Computed values

According to r2SCAN meta-GGA, a neutral Al vacancy (VAl) in rhombohedral ordered Zn0.5Cd0.5Ga0.5Al1.5O4 (R3m) (28-atom host supercell) has a total magnetization of the cell of 3 μ_B and a highest spin moment of any atom of 0.536 μ_B.

According to SCAN, a neutral In vacancy (VIn) in rhombohedral ordered In0.25Ga0.75P (R3m) (32-atom host supercell) (remark: doubtful: the moment doesn't fit the electron count, so bands are partly filled on this k-mesh) has a total magnetization of the cell of 0.778 μ_B and a highest spin moment of any atom of 0.265 μ_B.

According to DFT (PBE), P substituting for C (PC) (next to 3 Hf and 1 Si) in rhombohedral HfSiC2 (R3m) (+2.25% biaxial strain in the (0001) plane (indexed on the ordered cell), 3.85% P doping) (remark: doubtful: the moment doesn't fit the electron count, so bands are partly filled on this k-mesh) has a total magnetization of the cell of 0.749 μ_B and a highest spin moment of any atom of 0.044 μ_B.

According to DFT (PBEsol), In substituting for Hg in AgCuHgI4 (P222) (1 in 4) (remark: doubtful) has a total magnetization of the cell of 0.499 μ_B and a highest spin moment of any atom of 0.115 μ_B.